DFT results

1. an isolated pair of neutral Na and Si atoms, lowest electronic state found: scalar-relativistic r2SCAN highest occupied one-electron energy level at an internuclear separation of 1.4 Å -3.94 eV, highest occupied one-electron energy level at an internuclear separation of 1.5 Å -3.94 eV, highest occupied one-electron energy level at an internuclear separation of 1.6 Å -3.96 eV, highest occupied one-electron energy level at an internuclear separation of 1.8 Å -4.07 eV, highest occupied one-electron energy level at an internuclear separation of 2 Å -4.20 eV, highest occupied one-electron energy level at an internuclear separation of 2.2 Å -4.06 eV
2. isolated neutral Sr–Au atom pair, lowest electronic state identified: scalar-relativistic r2SCAN highest occupied one-electron energy level at an internuclear separation of 0.8 Å -2.96 eV, highest occupied one-electron energy level at an internuclear separation of 0.9 Å -2.75 eV, highest occupied one-electron energy level at an internuclear separation of 1 Å -2.69 eV, highest occupied one-electron energy level at an internuclear separation of 1.1 Å -2.69 eV, highest occupied one-electron energy level at an internuclear separation of 1.2 Å -2.67 eV, highest occupied one-electron energy level at an internuclear separation of 1.3 Å -2.61 eV
3. an isolated pair of neutral Zn and Au atoms, lowest electronic state found: scalar-relativistic r2SCAN highest occupied one-electron energy level at an internuclear separation of 0.8 Å -4.18 eV, highest occupied one-electron energy level at an internuclear separation of 0.9 Å -4.56 eV, highest occupied one-electron energy level at an internuclear separation of 1 Å -4.54 eV, highest occupied one-electron energy level at an internuclear separation of 1.1 Å -4.07 eV, highest occupied one-electron energy level at an internuclear separation of 1.2 Å -3.93 eV, highest occupied one-electron energy level at an internuclear separation of 1.3 Å -4.16 eV
4. isolated neutral Ni–I atom pair, lowest electronic state identified: scalar-relativistic r2SCAN highest occupied one-electron energy level at an internuclear separation of 0.3 Å -3.34 eV, highest occupied one-electron energy level at an internuclear separation of 0.35 Å -3.99 eV, highest occupied one-electron energy level at an internuclear separation of 0.4 Å -6.23 eV, highest occupied one-electron energy level at an internuclear separation of 0.45 Å -2.36 eV, highest occupied one-electron energy level at an internuclear separation of 0.5 Å -1.93 eV, highest occupied one-electron energy level at an internuclear separation of 0.6 Å -2.37 eV
5. isolated neutral B–Ni atom pair, lowest electronic state identified: scalar-relativistic r2SCAN highest occupied one-electron energy level at an internuclear separation of 0.8 Å -3.86 eV, highest occupied one-electron energy level at an internuclear separation of 0.9 Å -4.01 eV, highest occupied one-electron energy level at an internuclear separation of 1 Å -4.17 eV, highest occupied one-electron energy level at an internuclear separation of 1.1 Å -4.35 eV, highest occupied one-electron energy level at an internuclear separation of 1.2 Å -4.51 eV, highest occupied one-electron energy level at an internuclear separation of 1.3 Å -4.66 eV
6. isolated neutral Cl–La atom pair, lowest electronic state identified: scalar-relativistic r2SCAN highest occupied one-electron energy level at an internuclear separation of 0.25 Å -3.76 eV, highest occupied one-electron energy level at an internuclear separation of 0.3 Å -3.64 eV, highest occupied one-electron energy level at an internuclear separation of 0.35 Å -3.87 eV, highest occupied one-electron energy level at an internuclear separation of 0.4 Å -2.21 eV, highest occupied one-electron energy level at an internuclear separation of 0.45 Å -4.75 eV, highest occupied one-electron energy level at an internuclear separation of 0.5 Å -4.80 eV
7. isolated neutral Ne–Pd atom pair, lowest electronic state identified: scalar-relativistic r2SCAN highest occupied one-electron energy level at an internuclear separation of 0.2 Å -4.87 eV, highest occupied one-electron energy level at an internuclear separation of 0.25 Å -4.13 eV, highest occupied one-electron energy level at an internuclear separation of 0.3 Å -4.17 eV, highest occupied one-electron energy level at an internuclear separation of 0.35 Å -4.38 eV, highest occupied one-electron energy level at an internuclear separation of 0.4 Å -4.79 eV, highest occupied one-electron energy level at an internuclear separation of 0.45 Å -6.52 eV
8. isolated neutral Ag–Sn atom pair, lowest electronic state identified: scalar-relativistic r2SCAN highest occupied one-electron energy level at an internuclear separation of 0.8 Å -5.38 eV, highest occupied one-electron energy level at an internuclear separation of 0.9 Å -6.62 eV, highest occupied one-electron energy level at an internuclear separation of 1 Å -6.32 eV, highest occupied one-electron energy level at an internuclear separation of 1.1 Å -5.23 eV, highest occupied one-electron energy level at an internuclear separation of 1.2 Å -4.82 eV, highest occupied one-electron energy level at an internuclear separation of 1.3 Å -5.26 eV
9. isolated neutral Sc–Pb atom pair, lowest electronic state identified: scalar-relativistic r2SCAN highest occupied one-electron energy level at an internuclear separation of 0.3 Å -4.83 eV, highest occupied one-electron energy level at an internuclear separation of 0.35 Å -4.52 eV, highest occupied one-electron energy level at an internuclear separation of 0.4 Å -2.81 eV, highest occupied one-electron energy level at an internuclear separation of 0.45 Å -3.15 eV, highest occupied one-electron energy level at an internuclear separation of 0.5 Å -2.91 eV, highest occupied one-electron energy level at an internuclear separation of 0.6 Å -3.28 eV
10. an isolated pair of neutral O and Ge atoms, lowest electronic state found: scalar-relativistic r2SCAN highest occupied one-electron energy level at an internuclear separation of 0.45 Å -3.08 eV, highest occupied one-electron energy level at an internuclear separation of 0.5 Å -2.69 eV, highest occupied one-electron energy level at an internuclear separation of 0.6 Å -2.61 eV, highest occupied one-electron energy level at an internuclear separation of 0.7 Å -2.86 eV, highest occupied one-electron energy level at an internuclear separation of 0.8 Å -2.62 eV, highest occupied one-electron energy level at an internuclear separation of 0.9 Å -3.83 eV
11. isolated neutral S–Sb atom pair, lowest electronic state identified: scalar-relativistic r2SCAN highest occupied one-electron energy level at an internuclear separation of 2 Å -4.36 eV, highest occupied one-electron energy level at an internuclear separation of 2.2 Å -4.76 eV
12. isolated neutral Sc–Te atom pair, lowest electronic state identified: scalar-relativistic r2SCAN highest occupied one-electron energy level at an internuclear separation of 2 Å -4.07 eV, highest occupied one-electron energy level at an internuclear separation of 2.2 Å -4.24 eV